DFT results

## YSc₂P₃ in No. 164
r²SCAN results
mean interband ε2 from 800 to 2500 nm: 7.3

## Cu2AsTe4 in P-42m
r2SCAN+rVV10 results
mean interband ε2 from 800 to 2500 nm: 21